First-principles data

Task: estimate the OFR2 result for BiO4W (Pnc2).
Answer: DOS within ~0.4 eV of EF 0.266 states/eV per atom

Q: What does r2SCAN meta-GGA give for K3P (P6/mmm)?
A: The heat of formation is -0.3 eV per atom.

Task: estimate the PET-MAD-S 1.6+D3(BJ) (machine-learned potential) result for AlO4P (Cmmm).
Answer: orientation-averaged phonon thermal conductivity at 300 K 57.27 W/m-K and mean phonon thermal conductivity κph at 300 K, excluding phonon-isotope scattering 57.45 W/m-K

Task: estimate the r²SCAN+rVV10 result for F8OW2 (C2/m) (+3.6% (001) biaxial strain, out-of-plane dimension fixed).
Answer: calculated minimum direct band gap 0.305 eV

Q: What does vdW-DF2 give for CdGeBr4 (C2/m)?
A: The cell volume per atom is 33 Å³/atom.

Q: What does r²SCAN+SOC give for Ge2Mn2Y (I4/mmm)?
A: The net magnetic moment μ is 1.5 Bohr magnetons per atom.

Task: estimate the r2SCAN meta-GGA result for Na2GeBr2Cl2 (Cmmm) (remark: doubtful: the cell and its end members may not have kept one structure).
Answer: mixing enthalpy with respect to Cmmm Na2GeBr4 and Cmmm Na2GeCl4 -10.28 meV/atom

Task: estimate the optB86b-vdW result for BaSiZn (P63/mmc).
Answer: heat of formation -0.4 eV per atom

Q: What does mBJ give for GeHfO8Sn2 (Cmm2)?
A: The orientationally averaged effective hole mass (harmonic average) is 2.012 m_0.

Q: What does rVV10 give for As2H2O6Zr (P-3m1) (same cell size and shape as H2P2ZrO6) (remark: doubtful: two programs disagree under rVV10)?
A: The calculated energy band gap is 4.1 eV.

Q: What does DFT (PBEsol) give for AlAu4Ca2GaMg2 (C222)?
A: The heat of formation is -0.6 eV per atom.

Task: estimate the r2SCAN meta-GGA result for Cd5SSe5Zn (R3) ((0001) biaxial strain, ε = -1%).
Answer: cell volume per atom 27 Å³/atom

Q: What does r2SCAN meta-GGA give for Cs4Si2AsP3 (Cm)?
A: The average nearest-neighbor distance around P (CN = 2) is 2.281 angstrom and the average nearest-neighbor distance around As (CN = 2) is 2.395 angstrom.

Q: What does r2SCAN meta-GGA give for Ga4AlN2As3 (R3m) (on the lattice of Ga4AlN2P3)?
A: The DOS within ~0.2 eV of EF is 0.082 states/eV per atom.

Task: estimate the HSE06 hybrid DFT result for Br5ClCs2V2 (Amm2) (remark: not the ground state).
Answer: lowest ω_opt(Γ) (< 0 if imaginary) 24.60 1/cm

Task: estimate the HSE06 hybrid DFT result for BCaCu2Zn2 (P4/mmm).
Answer: elastic tensor component C33 145.9 GPa, elastic tensor component C44 47.94 GPa, polycrystalline Poisson's ratio ν (Hill average) 0.282, aggregate compressional wave velocity VP 5.070 km s⁻¹, speed of sound (shear waves, polycrystal) 2.793 km s⁻¹ and Debye temperature from elastic constants 372.3 K

Q: What does DFT (PBEsol) give for Cd4SeTe4Zn (Imm2) (remark: doubtful)?
A: The εs is 12.

Q: What does LDA (VWN) give for CoIr2Ni (C2/m) ([100] axis strained uniaxially by +1.5%)?
A: The DOS within ~0.2 eV of EF is 1.475 states/eV per atom, the average Fermi velocity is 3.112 10⁵ m/s, the degree of spin polarisation around EF is -10.61 % and the highest spin magnetic moment among all atomic sites is 1.541 μB.

Task: estimate the HSE06 hybrid DFT result for CGe (P42/mnm) (same cell size and shape as SiC).
Answer: lowest ω_opt(Γ) (< 0 if imaginary) -49.49 1/cm

Task: estimate the r2SCAN meta-GGA result for F3RbTa (Pm-3m) ((001) biaxial strain, ε = -1.5%).
Answer: cell volume per atom 16 Å³/atom

Task: estimate the r2SCAN meta-GGA result for AuMoPtTa (Pmmm) (same cell size and shape as TaMoRhPt).
Answer: lowest ω_opt(Γ) (< 0 if imaginary) 99.89 1/cm

Q: What does HSE06 hybrid DFT give for CdO6TiW (P312)?
A: The calculated minimum direct band gap is 4.261 eV.

Task: estimate the DFT (PBEsol) result for antiperovskite OSnSr3 ([001] axis strained uniaxially by -0.8%).
Answer: E_strained − E_unstrained 0.461 meV/atom and uniaxial stress σ (positive in tension) -0.714 GPa

Q: What does DFT-LDA give for Sc2GaN3 (I4/mmm) (+2% biaxial strain in the (001) plane)?
A: The calculated energy band gap is 0.4 eV.